Simulation summary

| crystal | space group | case | functional | volume per atom [A^3/atom] |
|---|---|---|---|---|
| Ga2In2P3As | R3m, No. 160 | +3% [0001] uniaxial strain | GFN1-xTB (tight binding) | 24.8 |